| Formula | Symmetry | Case | Theory | Remark | Result |
|---|---|---|---|---|---|
| tetragonal indium aluminum phosphide (InAlP$_{2}$) | No. 115 | Cu$_{Al}$ | r²SCAN with HSE06 band edges | not converged with the cell's size; less sure for a partly filled d or f shell; a charge may not be stable; this method missed its lab check | charge-state transition level (0/+) referenced to the VBM 0.05 eV; charge-state transition level (0/+) under the CBM 2.22 eV |
| hexagonal La2O3 | P-3m1 | Au on La's site | G0W0@r²SCAN + r²SCAN relaxation energies | spin-orbit coupling matters here, and is left out; less sure for a partly filled d or f shell; r2SCAN misplaces the host's 4f levels; the host's gap may be too narrow; not converged with the cell's size; not checked against measurements | charge-state transition level (2−/0) referenced to the VBM 2.16 eV; charge-state transition level (4−/2−) referenced to the VBM 3.96 eV |
| gallium nitride (GaN) | - | As$_{N}$–Li$_{Ga}$ pair, most stable geometry for each charge state | HSEsol | not checked against measurements | charge-state transition level (2−/−) referenced to the VBM 2.19 eV; dε(-1/-2)/dP, referenced to the VBM 14 meV/GPa; pressure coefficient of E$_{C}$ − ε(-1/-2) 22 meV/GPa |
| rhombohedral lead zirconium titanium oxide (Pb$_{2}$ZrTiO$_{6}$) | No. 160 | Bi$_{Ti}$ | HSE06 | spin-orbit coupling matters here, and is left out; the host's gap is unsure; this method missed its lab check | charge-state transition level (−/+) referenced to the VBM 1.77 eV; charge-state transition level (−/+) under the CBM 2.15 eV |
| interstitial La atom in normal-density a-SiO$_{2}$ generated by bond switching | - | energetically preferred site of each cell, arithmetic mean over cells | PBEsol on r²SCAN geometries | not checked against measurements; the glass is a bond-switching model | charge-state transition level (+/3+) referenced to the VBM 2.02 eV; charge-state transition level (0/+) referenced to the VBM 4.68 eV |
| aluminum nitride (AlN) | - | Au$_{Al}$, spin magnetic moments of 3 and 2 μB in charge states +1 and 0, respectively | r2SCAN | this method missed its lab check | charge-state transition level (0/+) referenced to the VBM 0.77 eV; charge-state transition level (0/+) under the CBM 4.14 eV |
| cubic indium aluminum phosphide (InAl$_{3}$P$_{4}$) | No. 215 | Ce$_{In}$, alloy with an ordered atomic arrangement | HSE06 | less sure for a partly filled d or f shell; a charge may not be stable; the host's gap may be too narrow; not checked against measurements | charge-state transition level (0/+) referenced to the VBM 0.01 eV; charge-state transition level (0/+) under the CBM 2.39 eV |
| β-Ga$_{2}$O$_{3}$ | No. 12 | Se$_{O}$, O site, CN = 3 (Ga), d$_{avg}$ = 1.91 Å, M = 0 μB (q = +4), 1 μB (q = +3), metastable at q = +4 | HSE06 | it has rearranged away from the named sites; one charge is never the lowest (negative U); an unsure charge correction | charge-state transition level (3+/4+) referenced to the VBM 1.54 eV; charge-state transition level (3+/4+) under the CBM 2.67 eV |
| hafnium zirconium oxide (HfZrO$_{4}$) | No. 7 | C$_{O}$–La$_{Hf}$ pair, ordered phase of the alloy, minimum-energy defect configuration at each q | DD-r²SCAN | not checked against measurements | charge-state transition level (−/+) referenced to the VBM 3.54 eV; dε(+1/-1)/dP, referenced to the VBM 2 meV/GPa; pressure coefficient of E$_{C}$ − ε(+1/-1) 12 meV/GPa |
| bixbyite Sc$_{2}$O$_{3}$ | - | Mg$_{Sc}$, 6-fold O-coordinated Sc site, mean distance 2.12 Å, total magnetic moment 2 μB for q = +1 and 1 μB for q = 0 | DD-r²SCAN | the same atoms are lower as another defect; the host itself traps this carrier about as well | charge-state transition level (0/+) referenced to the VBM 1.06 eV; charge-state transition level (0/+) under the CBM 5.65 eV |
| monoclinic ZrO2 | P21/c | interstitial C, net spin 0 μB at charge +4 and 1 μB at charge +3, in a metastable form at charge +3 | DD-r²SCAN | one charge is never the lowest (negative U) | charge-state transition level (3+/4+) referenced to the VBM 3.43 eV; charge-state transition level (3+/4+) under the CBM 2.58 eV |
| Ga7AlAs8 | F-43m | Co on Al's site, an ordered alloy | r²SCAN with HSE06 band edges | spin-orbit coupling matters here, and is left out; less sure for a partly filled d or f shell; this method missed its lab check | charge-state transition level (−/0) referenced to the VBM 0.21 eV; charge-state transition level (−/0) under the CBM 1.27 eV |
| 4H-SiC | - | Mg$_{Si}$–V$_{C}$ pair, most stable geometry for each charge state | DD-r²SCAN | not checked against measurements | charge-state transition level (−/0) referenced to the VBM 2.33 eV; dε(0/-1)/dP, referenced to the VBM 1 meV/GPa; pressure coefficient of E$_{C}$ − ε(0/-1) 2 meV/GPa |
| c-In$_{2}$O$_{3}$ | - | N$_{O}$–H$_{i}$ pair, N↑ − N↓ equivalent to 1 μB at q = +3 and 0 μB at q = +2, higher-lying local minimum at q = +2 | r2SCAN | it has rearranged away from the named sites; one charge is never the lowest (negative U); the pair isn't bound at some charges; this method missed its lab check | charge-state transition level (2+/3+) referenced to the VBM 0.49 eV; charge-state transition level (2+/3+) under the CBM 1.18 eV |
| single Ni atom adsorbed on free-standing puckered SnSe monolayer | - | - | HSE06 | the defect holds the carrier little better than the perfect sheet does; the same atoms are lower as another defect; such values missed their lab check | charge-state transition level (2−/−) referenced to the VBM 1.96 eV; charge-state transition level (2−/−) under the CBM -0.36 eV; Fermi-level position of the -1/-2 charge-state transition, with the vacuum level as zero -2.81 eV |
| Fe on Pt's site in free-standing monolayer 1T-PtS2 | - | - | rev-vdW-DF2 | such values missed their lab check | charge-state transition level (0/+) referenced to the VBM 0.02 eV; charge-state transition level (0/+) under the CBM 1.74 eV; Fermi-level position of the +1/0 charge-state transition, with the vacuum level as zero -6.54 eV; charge-state transition level (−/0) referenced to the VBM 1.25 eV; charge-state transition level (−/0) under the CBM 0.51 eV; Fermi-level position of the 0/-1 charge-state transition, with the vacuum level as zero -5.31 eV |